TASK gives Si substituting for Al near the a-Al2O3/a-SiO2 interface (at a depth of 1.0 Å in amorphous Al2O3 from interface 2, 4-fold coordinated by O) (remark: one site in one model; the glass itself may hold the carrier; the same calculation in HSE06 missed its lab check) a transition level above valence band of amorphous Al2O3 (+1/-1) of 5.23 eV. optB86b-vdW on r2SCAN geometries gives Ta on Ir's site in IrO2 [P42/mnm] (remark: not checked against measurements) a solution energy (against bulk Ta and bulk Ir) of -5.91 eV.